crystal, space group, case, method, remark, result
MnPd4, I4/m, -, r2SCAN, -, average volume per atom 15 Å³/atom
ScZrN2, P4/mmm, dilute Ni solute, r2SCAN, -, E_sol(Ni) 1.40 eV; dissolution energy of nickel at saturation 1.40 eV; Ni-induced volume change per dopant atom -2.8 Å3
tetradymite-type Bi2Te2Se, R-3m, -, optB86b-vdW, -, E_exfol 22.7 meV Å⁻²; isolated-layer ionization energy IE (work function if metallic) 5.54 eV; areal magnetization of an isolated monolayer 0 μB per nm²; theoretical difference between the minimum direct gap and the fundamental band gap of the freestanding monolayer 0.33 eV; theoretical Eg(monolayer) − Eg(bulk) 0.73 eV
Ni2YB2, C2/c, (11-1) surface plane, "the study of a molecule's splitting in DFT (r2SCAN, on a path from the gas that only a learned potential relaxed)", on (11−1), activation barrier Ea for dissociative adsorption of H2(g) calculated with the r2SCAN functional 0 eV
Ga3AuY2, P3m1, -, r2SCAN, -, elongation of the equilibrium crystal habit 1; ECS flatness 1.196; area fraction of the dominant facet family in the Wulff shape 32 %; weighted surface energy γ̄ (Wulff shape) 1.26 J m-2; ΔEf (5 nm particle) -0.612 eV/atom; ECS sphericity 0.95
ZnWO4, P2/c, -, r2SCAN+U+rVV10, -, net magnetic moment μ 0.0 μ_B/atom
thiospinel Cr2CuS4, -, (100) surface plane, r2SCAN, "on the CrS2 side of (100), O next to Cr, H to S", final-state energy for H2O dissociation onto adjacent sites (r2SCAN) 0.04 eV
Fe2CoAl8, C2/m, -, r2SCAN, -, shear modulus 69 GPa; E-modulus 170 GPa
Ga4SiC4, P63mc, -, HSE06, -, net magnetic moment μ 0.0 μ_B/atom
HoZn2, Imma, (011) surface, r2SCAN, -, r²SCAN adsorption energy of H -0.68 eV; r²SCAN adsorption energy of S -2.901 eV; r2SCAN adsorption energy of H relative to that of S 2.22 eV
Ga4SiO8, C2/m, point defect Cl(i), "r2SCAN, against HSE06's band edges", -, EC − ED 2.30 eV; acceptor level position above Ev 2.29 eV; depth of the defect's deepest level from the nearer band edge 2.29 eV
PbAu2Ca2, P4/mbm, -, r2SCAN, -, mass per unit volume 9.09 g/cm³; energy relative to competing phases -14 meV/atom; crystal binding energy relative to isolated atoms 3.53 eV/atom; electronic density of states at the Fermi level N(EF) 0.37 per eV per atom
M'-TaYO4, P2/c, "neutral point defect V(O), oxygen-rich environment", HSE06, -, formation energy 6.1 eV
ScTi3N4, Cmmm, -, r2SCAN, -, average volume per atom 10 Å³/atom
Ga4HgSb4Te, R3m, -, r2SCAN+rVV10, -, ΔHf -0.2 eV/atom
Gd2Hg, I4/mmm, (110) surface, r2SCAN, "on (110), with the saddle 0.19 eV below the gas", activation barrier Ea for dissociative adsorption of NH3(g) calculated with the r2SCAN functional 0.00 eV